[r2SCAN meta-GGA] BaMn3Sn4O12 in Im-3, no. 204: computed gap between occupied and unoccupied bands at the sampled k-points (may overestimate the band gap, reported as 0 below 0.1 eV) = 0.00 eV